Simulation summary

Formula  Symmetry  System  Theory  Result
BaMg2AuZn  I4mm  -  HISS  density of states within about 0.2 eV of the Fermi level 0.598 states/eV per atom
trigonal Ta2WTi2C5  P3m1, No. 156  lattice parameters set to Ta2WMo2C5 values  GGA-PBEsol  density of states within about 0.2 eV of the Fermi level 0.596 states/eV per atom
rhombohedral ZrTe2  R-3m, No. 166  P = 1.5 GPa  SCAN+rVV10  density of states within about 0.2 eV of the Fermi level 0.261 states/eV per atom; mean Fermi velocity 5.156 10⁵ m/s
rhombohedral TaNbCo3Ag  R3m, No. 160  lattice parameters set to TaNbCo3Cu values  GGA-PBEsol  density of states within about 0.2 eV of the Fermi level 1.055 states/eV per atom
monoclinic Ta4CN3  P2/m, No. 10  -  HSE12  density of states within about 0.2 eV of the Fermi level 0.228 states/eV per atom
rock-salt TaC  -  (110) biaxial strain, ε = -1.6%  HSE03+SOC  density of states within about 0.2 eV of the Fermi level 0.257 states/eV per atom; mean Fermi velocity 11.46 10⁵ m/s; mean in-plane stress, positive in tension -12.22 GPa
NbCu3  Pm-3m  -  HSE12  density of states within about 0.2 eV of the Fermi level 0.742 states/eV per atom; mean Fermi velocity 3.065 10⁵ m/s
trigonal SrPbCu2O2S2  P3m1, No. 156  -  rVV10  density of states within about 0.2 eV of the Fermi level 0.829 states/eV per atom
tetragonal Ta2WNb2  I4mm, No. 107  -  WC  density of states within about 0.2 eV of the Fermi level 1.147 states/eV per atom
orthorhombic Ca2BiSb2  Immm, No. 71  -  r²SCAN  density of states within about 0.2 eV of the Fermi level 0.394 states/eV per atom; shear modulus (Hill average) 19.34 GPa; Young's modulus (Hill average) 50.75 GPa; Poisson's ratio (Hill average) 0.312; longitudinal speed of sound in a polycrystal 3.493 km/s; transverse speed of sound in a polycrystal 1.825 km/s
cubic HfPtCuZn  F-43m, No. 216  lattice parameters set to TaPtCuZn values  GGA-PBEsol  density of states within about 0.2 eV of the Fermi level 0.528 states/eV per atom; mean Fermi velocity 4.860 10⁵ m/s; Drude plasma energy (mean over directions) 4.972 eV; resistivity times mean free path, ρλ (mean over directions) 10.49 10⁻¹⁶ Ω m²
trigonal SnGe2  P-3m1, No. 164  (0001) biaxial strain, ε = +0.5%  r2SCAN+SOC  density of states within about 0.2 eV of the Fermi level 0.033 states/eV per atom; energy relative to the unstrained cell 0.562 meV/atom; mean in-plane stress, positive in tension 0.671 GPa
WCo5  P-62m  -  PBEsol+SOC  density of states within about 0.2 eV of the Fermi level 1.035 states/eV per atom; largest spin moment on one atom 0.855 μB; largest orbital moment on one atom, in size 0.044 μB
tetragonal LaFe2Si2  I4/mmm, No. 139  -  WC  density of states within about 0.2 eV of the Fermi level 0.730 states/eV per atom
rock-salt ScSe  Fm-3m, No. 225  (110) biaxial strain, ε = +0.75%  r2SCAN-L  density of states within about 0.2 eV of the Fermi level 0.654 states/eV per atom; mean Fermi velocity 6.122 10⁵ m/s; energy relative to the unstrained cell 0.986 meV/atom; mean in-plane stress, positive in tension 1.144 GPa
orthorhombic Rh5Ge3  Cmmm, No. 65  -  HISS  density of states within about 0.2 eV of the Fermi level 0.276 states/eV per atom